DFT results

[PBEsol+DMFT] Sc2CoIn8 (P4/mmm): maximum dynamically screened moment of a d shell in the paramagnetic state = 0.129 μ_B, largest equal-time local magnetic moment of any d shell = 1.373 μ_B, ratio of the quasiparticle effective mass to the band mass = 1.107
[PBEsol+DMFT] Ti3HfC3Si (R3m, rhombohedral): maximum dynamically screened moment of a d shell in the paramagnetic state = 0.075 μ_B, largest equal-time local magnetic moment of any d shell = 1.532 μ_B, ratio of the quasiparticle effective mass to the band mass = 1.078
[PBEsol+DMFT] IrVSe4 (C2/m, monoclinic): maximum dynamically screened moment of a d shell in the paramagnetic state = 1.065 μ_B, largest equal-time local magnetic moment of any d shell = 2.034 μ_B, ratio of the quasiparticle effective mass to the band mass = 1.798
[PBEsol+DMFT] Cu2V (Immm, orthorhombic): maximum dynamically screened moment of a d shell in the paramagnetic state = 0.586 μ_B, largest equal-time local magnetic moment of any d shell = 2.042 μ_B, ratio of the quasiparticle effective mass to the band mass = 1.496
[PBEsol+DMFT] Co5Ir2Pt3 (P3m1, trigonal), biaxial ε∥ = +2.25%, (0001) plane: maximum dynamically screened moment of a d shell in the paramagnetic state = 1.294 μ_B, largest equal-time local magnetic moment of any d shell = 1.793 μ_B, ratio of the quasiparticle effective mass to the band mass = 2.618
[PBEsol+DMFT] TiZrSe4 (P2/m, monoclinic), under uniaxial strain of -3% in the [010] direction, other dimensions fixed: maximum dynamically screened moment of a d shell in the paramagnetic state = 0.062 μ_B, largest equal-time local magnetic moment of any d shell = 1.467 μ_B, ratio of the quasiparticle effective mass to the band mass = 1.064
[PBEsol+DMFT] Ir3Co (I4/mmm), +2% uniaxial strain along [001], other dimensions held: maximum dynamically screened moment of a d shell in the paramagnetic state = 0.518 μ_B, largest equal-time local magnetic moment of any d shell = 1.578 μ_B, ratio of the quasiparticle effective mass to the band mass = 1.359
[PBEsol+DMFT] Mn2CaNP (Cmcm, orthorhombic): maximum dynamically screened moment of a d shell in the paramagnetic state = 1.104 μ_B, largest equal-time local magnetic moment of any d shell = 2.242 μ_B, ratio of the quasiparticle effective mass to the band mass = 2.401
[PBEsol+DMFT] magnesium manganite (Fd-3m, cubic), in the unit cell of MgNi2O4: maximum dynamically screened moment of a d shell in the paramagnetic state = 3.849 μ_B, largest equal-time local magnetic moment of any d shell = 3.929 μ_B
[PBEsol+DMFT] MnBSbO (Pmc21, orthorhombic): maximum dynamically screened moment of a d shell in the paramagnetic state = 4.465 μ_B, largest equal-time local magnetic moment of any d shell = 4.529 μ_B
[PBEsol+DMFT] TiTa2SiC4 (R3m): maximum dynamically screened moment of a d shell in the paramagnetic state = 0.016 μ_B, largest equal-time local magnetic moment of any d shell = 1.486 μ_B, ratio of the quasiparticle effective mass to the band mass = 1.025
[PBEsol+DMFT] fcc cobalt: maximum dynamically screened moment of a d shell in the paramagnetic state = 0.615 μ_B, largest equal-time local magnetic moment of any d shell = 1.577 μ_B, ratio of the quasiparticle effective mass to the band mass = 1.984
[PBEsol+DMFT] MnCoNi2Al4 (P4/mmm): maximum dynamically screened moment of a d shell in the paramagnetic state = 0.789 μ_B, largest equal-time local magnetic moment of any d shell = 1.947 μ_B, ratio of the quasiparticle effective mass to the band mass = 1.544
[PBEsol+DMFT] NiGe2SeTe2 (I4/mmm, tetragonal), in the unit cell of SnGe2SeTe2: maximum dynamically screened moment of a d shell in the paramagnetic state = 0.848 μ_B, largest equal-time local magnetic moment of any d shell = 1.083 μ_B, ratio of the quasiparticle effective mass to the band mass = 3.391
[PBEsol+DMFT] gadolinium cuprate (I4/mmm, tetragonal): maximum dynamically screened moment of a d shell in the paramagnetic state = 0.203 μ_B, largest equal-time local magnetic moment of any d shell = 0.783 μ_B, ratio of the quasiparticle effective mass to the band mass = 1.872
[PBEsol+DMFT] wurtzite manganese sulfide (remark: not the ground state): maximum dynamically screened moment of a d shell in the paramagnetic state = 4.457 μ_B, largest equal-time local magnetic moment of any d shell = 4.506 μ_B
[PBEsol+DMFT] Co2Pt3 (C2/m), on the lattice of Co2Ni3: maximum dynamically screened moment of a d shell in the paramagnetic state = 0.434 μ_B, largest equal-time local magnetic moment of any d shell = 1.459 μ_B, ratio of the quasiparticle effective mass to the band mass = 1.451
[PBEsol+DMFT] Rh5Au (P4/mmm): maximum dynamically screened moment of a d shell in the paramagnetic state = 0.177 μ_B, largest equal-time local magnetic moment of any d shell = 1.328 μ_B, ratio of the quasiparticle effective mass to the band mass = 1.237
[PBEsol+DMFT] Ni5Ge (C2/m), -1% biaxial strain in the (100) plane: maximum dynamically screened moment of a d shell in the paramagnetic state = 0.192 μ_B, largest equal-time local magnetic moment of any d shell = 1.018 μ_B, ratio of the quasiparticle effective mass to the band mass = 1.763
[PBEsol+DMFT] niobium arsenide (Cmcm, orthorhombic): maximum dynamically screened moment of a d shell in the paramagnetic state = 0.068 μ_B, largest equal-time local magnetic moment of any d shell = 1.731 μ_B, ratio of the quasiparticle effective mass to the band mass = 1.092
[PBEsol+DMFT] V3HfO6 (R-3, rhombohedral): maximum dynamically screened moment of a d shell in the paramagnetic state = 0.070 μ_B, largest equal-time local magnetic moment of any d shell = 1.621 μ_B
[PBEsol+DMFT] CuPdAsO (P4/nmm, tetragonal): maximum dynamically screened moment of a d shell in the paramagnetic state = 0.392 μ_B, largest equal-time local magnetic moment of any d shell = 0.862 μ_B, ratio of the quasiparticle effective mass to the band mass = 1.769
[PBEsol+DMFT] MnAg2MgO4 (P2/m, monoclinic): maximum dynamically screened moment of a d shell in the paramagnetic state = 2.994 μ_B, largest equal-time local magnetic moment of any d shell = 3.183 μ_B
[PBEsol+DMFT] chromium disulfide (Fmm2, orthorhombic), in the unit cell of VS2: maximum dynamically screened moment of a d shell in the paramagnetic state = 0.230 μ_B, largest equal-time local magnetic moment of any d shell = 1.997 μ_B
[PBEsol+DMFT] Fe2Pd3Pt2Ni (Amm2): maximum dynamically screened moment of a d shell in the paramagnetic state = 2.734 μ_B, largest equal-time local magnetic moment of any d shell = 2.905 μ_B
[PBEsol+DMFT] NbNa2CsSe4 (I-42m, tetragonal): maximum dynamically screened moment of a d shell in the paramagnetic state = 0.000 μ_B, largest equal-time local magnetic moment of any d shell = 1.657 μ_B
[PBEsol+DMFT] CrRbI3 (C2/m, monoclinic): maximum dynamically screened moment of a d shell in the paramagnetic state = 4.075 μ_B, largest equal-time local magnetic moment of any d shell = 4.140 μ_B
[PBEsol+DMFT] MnPd8 (I4/mmm), -1.5% biaxial strain in the (110) plane: maximum dynamically screened moment of a d shell in the paramagnetic state = 4.169 μ_B, largest equal-time local magnetic moment of any d shell = 4.240 μ_B
[PBEsol+DMFT] Ni2Pt3Ir2 (R3m, rhombohedral): maximum dynamically screened moment of a d shell in the paramagnetic state = 0.355 μ_B, largest equal-time local magnetic moment of any d shell = 1.044 μ_B, ratio of the quasiparticle effective mass to the band mass = 1.324
[PBEsol+DMFT] Ga2Fe5Si (I4/mmm, tetragonal): maximum dynamically screened moment of a d shell in the paramagnetic state = 2.119 μ_B, largest equal-time local magnetic moment of any d shell = 2.462 μ_B, ratio of the quasiparticle effective mass to the band mass = 1.776
[PBEsol+DMFT] Fe2MnPd (Fm-3m), at 10 GPa: maximum dynamically screened moment of a d shell in the paramagnetic state = 2.609 μ_B, largest equal-time local magnetic moment of any d shell = 3.087 μ_B
[PBEsol+DMFT] TlCrF6 (R-3), +1.5% biaxial strain in the (0001) plane: maximum dynamically screened moment of a d shell in the paramagnetic state = 2.928 μ_B, largest equal-time local magnetic moment of any d shell = 3.019 μ_B